Simulation summary

## Si2N2O, (110) film, about 9 Å thick, with Sb for the outermost N
HSE06@PBE results
electron affinity χ: 4.13 eV